Simulation summary

When the (0001) surface plane of Bi$_6$AuPd$_3$Sb$_2$ (R-3, No. 148) (7.9 Å thin film) is calculated with DFT-r2SCAN, the calculated bandgap energy is 0.00 eV.

We ran DFT-PBEsol on F substituting for N (next to 4 Hf, 1 Nb and 1 Zr) in HfZr3NbN5 (I4mm) (1 in 25) and found that its density of electronic states g(E) within roughly 0.4 eV on either side of the Fermi level is 0.325 states/eV per atom.

When tetragonal TiBaO$_3$ is calculated with GW (G0W0@r²SCAN), the calculated width of the largest electronic gap close to E$_F$ is 3.434 eV and the calculated gap between the highest occupied and lowest unoccupied levels is 3.434 eV. Measurements on it find a band gap of 3.3 eV (tetragonal).

We ran DFT (LDA) on TaPt2Se5Te (Cm) (remark: doubtful: it includes the strain energy of another functional's geometry) and found that its formation energy from the elements is -0.39 eV/atom.